{"formula": "SrCa(O2)2", "sg": "C2", "xc": "r2SCAN meta-GGA", "remark": "signs depend on the cell's orientation", "EO coefficient r61 [pm/V]": 0.05, "EO coefficient r12 [pm/V]": 0.00}
{"formula": "MgO6Rh2Sn", "sg": "R3", "xc": "r2SCAN meta-GGA", "remark": "signs depend on the cell's orientation", "EO coefficient r33 [pm/V]": -2.81, "EO coefficient r22 [pm/V]": 0.80, "EO coefficient r13 [pm/V]": -0.59, "EO coefficient r11 [pm/V]": -0.48, "EO coefficient r51 [pm/V]": -0.17, "EO coefficient r41 [pm/V]": -0.06}
{"formula": "boron carbide", "sg": "Cm", "xc": "r2SCAN meta-GGA", "remark": "signs depend on the cell's orientation", "EO coefficient r11 [pm/V]": 0.21, "EO coefficient r42 [pm/V]": 0.16, "EO coefficient r23 [pm/V]": 0.13, "EO coefficient r13 [pm/V]": -0.08, "EO coefficient r33 [pm/V]": 0.08, "EO coefficient r62 [pm/V]": -0.07}
{"formula": "AsOSbSr4", "sg": "I4mm", "xc": "r²SCAN and r²SCAN+rVV10", "remark": "signs depend on the cell's orientation", "EO coefficient r13 [pm/V]": 1.61, "EO coefficient r33 [pm/V]": -1.21, "EO coefficient r51 [pm/V]": 1.14}
{"formula": "Ga2SiSe", "sg": "I-42d", "xc": "r2SCAN meta-GGA", "remark": "signs depend on the cell's orientation", "EO coefficient r63 [pm/V]": 3.53, "EO coefficient r41 [pm/V]": 3.13}
{"formula": "ordered Cd0.5Zn0.5Te", "sg": "Cm", "xc": "r²SCAN and r²SCAN+rVV10", "remark": "signs depend on the cell's orientation", "EO coefficient r11 [pm/V]": -4.77, "EO coefficient r42 [pm/V]": 4.10, "EO coefficient r23 [pm/V]": 3.89, "EO coefficient r31 [pm/V]": 2.88, "EO coefficient r53 [pm/V]": 2.84, "EO coefficient r33 [pm/V]": -2.38}
{"formula": "MgCdSe2", "sg": "Cm", "xc": "r²SCAN and r²SCAN+rVV10", "remark": "signs depend on the cell's orientation", "EO coefficient r13 [pm/V]": 1.35, "EO coefficient r51 [pm/V]": 1.29, "EO coefficient r33 [pm/V]": -1.07, "EO coefficient r62 [pm/V]": -0.92, "EO coefficient r21 [pm/V]": -0.92, "EO coefficient r11 [pm/V]": 0.92}
{"formula": "potassium yttrium polyphosphate", "sg": "P21", "xc": "r2SCAN meta-GGA", "remark": "signs depend on the cell's orientation", "EO coefficient r61 [pm/V]": -0.06, "EO coefficient r63 [pm/V]": 0.04}
{"formula": "B2BaO5Zn", "sg": "C2", "xc": "r2SCAN meta-GGA", "remark": "signs depend on the cell's orientation", "EO coefficient r43 [pm/V]": -0.70, "EO coefficient r32 [pm/V]": -0.49}
{"formula": "Ag2Se4W", "sg": "I-42m", "xc": "r²SCAN and r²SCAN+rVV10", "remark": "signs depend on the cell's orientation", "EO coefficient r41 [pm/V]": -3.16, "EO coefficient r63 [pm/V]": -2.88}
{"formula": "lead tellurite", "sg": "P41", "xc": "r2SCAN meta-GGA", "remark": "signs depend on the cell's orientation", "EO coefficient r33 [pm/V]": -4.39, "EO coefficient r13 [pm/V]": -1.29, "EO coefficient r51 [pm/V]": 0.08, "EO coefficient r41 [pm/V]": 0.06}
{"formula": "GeKNaO3", "sg": "Pna21", "xc": "r2SCAN meta-GGA", "remark": "signs depend on the cell's orientation", "EO coefficient r23 [pm/V]": -1.26, "EO coefficient r33 [pm/V]": -0.93, "EO coefficient r13 [pm/V]": -0.66, "EO coefficient r42 [pm/V]": -0.58, "EO coefficient r51 [pm/V]": 0.35}
{"formula": "GaLaOS2", "sg": "Pca21", "xc": "r2SCAN meta-GGA", "remark": "signs depend on the cell's orientation", "EO coefficient r33 [pm/V]": 1.18, "EO coefficient r42 [pm/V]": -1.05, "EO coefficient r23 [pm/V]": -0.84, "EO coefficient r13 [pm/V]": -0.46, "EO coefficient r51 [pm/V]": -0.39}
{"formula": "Ga2S2Se2Zn", "sg": "C2", "xc": "r2SCAN meta-GGA", "remark": "signs depend on the cell's orientation", "EO coefficient r52 [pm/V]": -0.17, "EO coefficient r22 [pm/V]": -0.12}
{"formula": "Al2As3Ga", "sg": "Cc", "xc": "r2SCAN meta-GGA", "remark": "signs depend on the cell's orientation", "EO coefficient r23 [pm/V]": -0.81, "EO coefficient r13 [pm/V]": -0.79, "EO coefficient r31 [pm/V]": -0.01, "EO coefficient r53 [pm/V]": 0.01}
{"formula": "FNa5Nd4O16Si4", "sg": "I-4", "xc": "r2SCAN meta-GGA", "remark": "signs depend on the cell's orientation", "EO coefficient r63 [pm/V]": 0.34, "EO coefficient r41 [pm/V]": 0.19, "EO coefficient r13 [pm/V]": 0.10, "EO coefficient r51 [pm/V]": 0.07}
{"formula": "BiSiF7", "sg": "P21", "xc": "r2SCAN meta-GGA", "remark": "signs depend on the cell's orientation", "EO coefficient r22 [pm/V]": -1.93, "EO coefficient r12 [pm/V]": -1.61, "EO coefficient r61 [pm/V]": -1.02, "EO coefficient r43 [pm/V]": -1.01, "EO coefficient r32 [pm/V]": -0.52, "EO coefficient r63 [pm/V]": -0.31}
{"formula": "Y4O4S3", "sg": "Amm2", "xc": "r2SCAN meta-GGA", "remark": "signs depend on the cell's orientation", "EO coefficient r13 [pm/V]": 2.79, "EO coefficient r51 [pm/V]": 1.14, "EO coefficient r33 [pm/V]": 0.92, "EO coefficient r42 [pm/V]": 0.16, "EO coefficient r23 [pm/V]": -0.10}
{"formula": "ullmannite-type BiIrSe", "xc": "r2SCAN meta-GGA", "remark": "signs depend on the cell's orientation", "EO coefficient r41 [pm/V]": 1.02}
{"formula": "yttrium oxide hydroxide nitrate", "sg": "P21", "xc": "r2SCAN meta-GGA", "remark": "signs depend on the cell's orientation", "EO coefficient r52 [pm/V]": 0.67, "EO coefficient r63 [pm/V]": 0.41, "EO coefficient r43 [pm/V]": -0.34, "EO coefficient r61 [pm/V]": 0.34, "EO coefficient r41 [pm/V]": 0.28, "EO coefficient r12 [pm/V]": 0.28}
{"formula": "N2O3Zr3", "sg": "Cm", "xc": "r2SCAN meta-GGA", "remark": "signs depend on the cell's orientation", "EO coefficient r62 [pm/V]": 3.14, "EO coefficient r53 [pm/V]": -2.59, "EO coefficient r21 [pm/V]": 2.08, "EO coefficient r31 [pm/V]": -1.48, "EO coefficient r11 [pm/V]": 1.32, "EO coefficient r23 [pm/V]": 0.94}
{"formula": "ordered CuGaSe0.5S1.5", "sg": "C2", "xc": "r2SCAN meta-GGA", "remark": "signs depend on the cell's orientation", "EO coefficient r61 [pm/V]": 1.14, "EO coefficient r22 [pm/V]": -0.67}
{"formula": "Cu2MgS2Se2Si", "sg": "Fmm2", "xc": "r2SCAN meta-GGA", "remark": "signs depend on the cell's orientation", "EO coefficient r51 [pm/V]": 0.96, "EO coefficient r42 [pm/V]": -0.81, "EO coefficient r33 [pm/V]": -0.52, "EO coefficient r23 [pm/V]": -0.47, "EO coefficient r13 [pm/V]": 0.47}
{"formula": "wurtz-kesterite Li2Se4SnZn", "xc": "r2SCAN meta-GGA", "remark": "signs depend on the cell's orientation", "EO coefficient r11 [pm/V]": 3.43, "EO coefficient r21 [pm/V]": -1.62, "EO coefficient r62 [pm/V]": -1.61, "EO coefficient r31 [pm/V]": -1.46, "EO coefficient r53 [pm/V]": -1.31, "EO coefficient r42 [pm/V]": -0.61}